Within HSE12s, ordered Ta₀.₅Nb₀.₅Zn₃ (P4/mmm) is found to have a density of states within about 0.2 eV of the Fermi level of 0.291 states/eV per atom.
CuZr (Pm3̄m) (under uniaxial strain of +4.5% in the [111] direction, other dimensions fixed) was studied in DFT-PBEsol, where its density of states within about 0.2 eV of the Fermi level equals 1.419 states/eV per atom, its mean Fermi velocity equals 2.882 10⁵ m/s, its energy relative to the unstrained cell equals 17.62 meV/atom and its uniaxial stress, positive in tension equals 7.277 GPa.